Simulation summary

compound, space group, system, theory, remark, result
beta-CuPd, -, "Si on the Pd site, 1 in 16", r²SCAN, -, N(E) within ~0.4 eV of E_F 0.500 states/eV per atom
Sc5Te8, C2/m, "neutral vacancy on the Sc sublattice (site 1 of 3), 26-atom cell", WC, -, N(E) within ~0.4 eV of E_F 0.551 states/eV per atom
ZnNiPtTi, I-4m2, "Ta on the Ti site, 1 in 8", GGA-PBEsol, -, N(E) within ~0.4 eV of E_F 0.721 states/eV per atom
SnGa2Pd3Sr3, Amm2, -, r²SCAN+SOC, "doubtful: the cells may differ in a second way, such as a distortion that only some of them made, so their differences needn't come from the stated change", N(E) within ~0.4 eV of E_F 0.433 states/eV per atom
Ga2RuHf6, P-62m, -, HSE, -, N(E) within ~0.4 eV of E_F 0.731 states/eV per atom
TaSiTe, P4/nmm, "I on the Te site, 1 in 8", DFT-LDA, -, N(E) within ~0.4 eV of E_F 0.464 states/eV per atom
SnZn2Ru4Ge, P4/mmm, "neutral Ge-on-Zn antisite (8-fold site), 32-atom cell", BEEF-vdW, -, N(E) within ~0.4 eV of E_F 0.844 states/eV per atom
Ti2VAu, P42/mmc, -, HSE, -, N(E) within ~0.4 eV of E_F 0.681 states/eV per atom
SnPdY, P-62m, -, DFT-LDA, -, N(E) within ~0.4 eV of E_F 0.413 states/eV per atom
NiScMg, P4/mmm, "neutral interstitial O atom, 24-atom cell", r²SCAN-L, -, N(E) within ~0.4 eV of E_F 0.604 states/eV per atom
Ni4La2GeP3, P4mm, "neutral vacancy on the La sublattice (next to 4 Ge, 4 La, 8 Ni and 6 P), 30-atom cell", TASK, -, N(E) within ~0.4 eV of E_F 0.561 states/eV per atom
Al2Zr8C3N3, P-3m1, "O on the C site (site 1 of 2), 1 in 9", r²SCAN, -, N(E) within ~0.4 eV of E_F 0.315 states/eV per atom
Pt5S5Se4Te, P3m1, "neutral S-on-Pt antisite (site 1 of 5), 45-atom cell", rVV10, -, N(E) within ~0.4 eV of E_F 0.282 states/eV per atom
NiCu3IrTa, R3m, -, WC, -, N(E) within ~0.4 eV of E_F 0.610 states/eV per atom
purple plague (AuAl2), Fm-3m, "Mn substituting for Al, 1 in 16", SCAN, -, N(E) within ~0.4 eV of E_F 0.315 states/eV per atom; spin polarization around the Fermi energy -2.14 %; net magnetic moment of the simulation cell (spin only) 4.227 μB; largest local spin magnetic moment μ_spin 4.151 μB
LaRhGa, P4/nmm, "neutral La vacancy, 24-atom cell", HSE, -, N(E) within ~0.4 eV of E_F 0.523 states/eV per atom